First-principles data

Compound	Space group	System	observed	Theory	Remark	Surface energy γ [J/m²]
Si4C3Ge	Cm	(010) surface, 6.4 Å film	-	PBEsol	-	1.2
MnP-type WP(100) slab	-	11.4 Å film	-	PBEsol	-	2.5
rock salt RbF(001) slab	-	17.2 Å film	-	SCAN	doubtful: it includes the strain energy of another functional's geometry	0.2
InSb(110) slab	-	9.2 Å film	-	SevenNet-l3i5 (machine-learned potential)	-	0.3
VRuSi(110) slab	F-43m, #216	8.0 Å film	-	PET-OMat-S (machine-learned potential)	-	1.8
Na3Bi(110) slab	Fm-3m, #225	8.1 Å film	-	r2SCAN	-	0.4
WGeSi(110) slab	I4mm, #107	11.5 Å film	-	rev-vdW-DF2	doubtful: it includes the strain energy of another functional's geometry	2.2
Si2CGe	R3m	(11-20) surface, 5.0 Å film	-	LDA	doubtful: it includes the strain energy of another functional's geometry	1.0
MnFe2(001) slab	Fmmm, #69	12.1 Å film	-	MEAM (force field)	-	2.3
ordered Sc0.5In0.5N(010) slab	C2/m, #12	4.8 Å film	-	PET-MAD-S 1.6 (machine-learned potential)	-	2.6
MgF2	Pa-3	(001) surface, 9.9 Å film	-	PBE	doubtful: it includes the strain energy of another functional's geometry	0.7
Ti2Ni2GeSi(100) slab	Pmn21, #31	3.7 Å film	-	optB88-vdW	doubtful: it includes the strain energy of another functional's geometry	2.1
Fe2CoNi(110) slab	Pmmm, #47	4.0 Å film	-	PBEsol	-	2.4
MnP-type RhGe(001) slab	-	6.5 Å film	-	PW91	doubtful: it includes the strain energy of another functional's geometry	1.5
rutile MoO2	P42/mnm	(001) surface, 4.8 Å film	-	PBEsol	-	1.6
HfCoNiSi2(100) slab	I-4m2, #119	7.5 Å film	-	PET-OMat-S (machine-learned potential)	-	2.2
Fe	Fm-3m	(111) surface, 7.9 Å film	Fe (Im-3m): mean surface energy 1.95 J/m²	LDA	doubtful	3.6
CuPt-ordered InP0.5As0.5(11-20) slab	R3m, #160	8.5 Å film	-	PBEsol	-	0.6
TiIrSi2	P21/m	(010) surface, 8.0 Å film	-	r2SCAN	doubtful: it includes the strain energy of another functional's geometry	1.4
β-GaAlO3(100) slab	-	17.3 Å film	-	MACE-MPA-0 (machine-learned potential)	-	0.6
YB4(100) slab	P4/mbm, #127	7.1 Å film	-	r2SCAN	doubtful: it includes the strain energy of another functional's geometry	2.5
CoPtNi(110) slab	I4mm, #107	5.6 Å film	-	r2SCAN	doubtful: it includes the strain energy of another functional's geometry	2.2
ordered Hf0.5Ti0.5O2(100) slab	I-4m2, #119	3.9 Å film	-	r2SCAN	doubtful: it includes the strain energy of another functional's geometry	0.8
ZrTiC2	Pmmn	(010) surface, 4.5 Å film	-	MACE-MPA-0 (machine-learned potential)	-	2.0
Mn2Fe3	C2/m	(001) surface, 8.8 Å film	-	PBEsol	-	3.1
KH	Fm-3m	(001) surface, 5.6 Å film	-	optB88-vdW	-	0.2
LaAlTe3(100) slab	I-4m2, #119	4.4 Å film	-	PBE+D3(BJ)	doubtful: it includes the strain energy of another functional's geometry	0.4
half-Heusler ScAuSn(110) slab	-	20.7 Å film	-	r2SCAN	-	1.5
Au3In2Bi	C2/m	(010) surface, 8.1 Å film	-	PBEsol+D3(BJ)	doubtful: it includes the strain energy of another functional's geometry	0.9
OsRuB4	Pmm2	(110) surface, 4.9 Å film	-	r2SCAN	-	2.3
LuYPCl(11-20) slab	R3m, #160	5.9 Å film	-	PBEsol	-	1.1
MgLu(11-20) slab	P-6m2, #187	4.9 Å film	-	PBEsol	-	1.0